DFT results

C2LaLu [R-3m] (with the lattice vectors of LuLaO2) was studied in WC, where its density of states within about 0.2 eV of the Fermi level equals 1.216 states/eV per atom. CuMgPdZr [F-43m] was studied in PET-OMat-S (machine-learned potential), where its lowest optical phonon at the zone centre (negative if imaginary) equals 84.44 cm⁻¹. Within HISS, K6Ag2IBr3 [C2] is found to have a volume of 40.6 Å³/atom. Within PET-MAD-S 1.6 (machine-learned potential), Al2BGaN4 [I-42m] (pressurized to 9 GPa) is found to have a mean lattice thermal conductivity at 300 K of 86.09 W/(m K), a lattice thermal conductivity across the c axis at 300 K of 91.89 W/(m K), a lattice thermal conductivity along the c axis at 300 K of 74.49 W/(m K) and a mean lattice thermal conductivity at 300 K with a single isotope of each element of 90.68 W/(m K). In3Rh2 [P-3m1] was studied in DFT-r2SCAN, where its density of states within about 0.2 eV of the Fermi level equals 0.616 states/eV per atom, its Drude plasma energy (mean over directions) equals 5.583 eV, its Drude plasma energy (in the basal plane) equals 5.803 eV, its Drude plasma energy (along c) equals 5.113 eV, its resistivity times mean free path, ρλ (mean over directions) equals 10.11 10⁻¹⁶ Ω m² and its resistivity times mean free path, ρλ (in the basal plane) equals 9.265 10⁻¹⁶ Ω m². Within DFT-r2SCAN, GaLiPdZr [F-43m] is found to have a density of 7.282 g/cm³, a mean distance to the nearest neighbour of 2.729 Å, a lattice constant a of 6.301 Å and a mean distance from the Zr site to its 8 nearest neighbours of 2.729 Å. Within SG4, Ca3SnTe4 [Pm-3m] is found to have a hole mass (harmonic mean over directions) of 0.046 m_e, a shear modulus (Hill average) of 23.71 GPa, a Young's modulus (Hill average) of 59.81 GPa, a highest zone-centre vibration of the computed cell of 172.8 cm⁻¹, a Poisson's ratio (Hill average) of 0.262 and a longitudinal speed of sound in a polycrystal of 3.842 km/s. Ag4ScY [C2/m] was studied in DFT-PBEsol, where its volume equals 19.3 Å³/atom. Within PET-OMat-S (machine-learned potential), BiCuIn [P63mc] is found to have a bulk modulus of 51 GPa. Cd2HgTe6Zn3 [P3m1] was studied in DFT-HSE06, where its lowest optical phonon at the zone centre (negative if imaginary) equals 19.69 cm⁻¹. Pt4SSe4Te3 [Cm] was studied in HSE06+D3(BJ), where its density of states within about 0.4 eV of the Fermi level equals 0.225 states/eV per atom and its energy of mixing from PtSSe and PtTeSe in the P2/m structure equals 14.01 meV/atom. C5Mo2Si3 [R3m] (ε_biax = -1% in the (0001) plane) was studied in DFT-PBEsol (remark: without LO-TO splitting), where its highest zone-center phonon equals 836 cm-1. Ga2AlNAs2 [Cm] was studied in DFT-r2SCAN, where its elastic Debye temperature equals 426.4 K. half-Heusler MgCuSb [F-43m] (on the lattice of MgRhSb) was studied in HISS, where its density of states within about 0.2 eV of the Fermi level equals 0.065 states/eV per atom. Within MACE-MPA-0 (machine-learned potential), Au5Li [P4/mmm] is found to have a volume of 17.3 Å³/atom. Ge5S4Se2Sn [P-3m1] was studied in DFT-PBEsol, where its bulk modulus equals 68 GPa.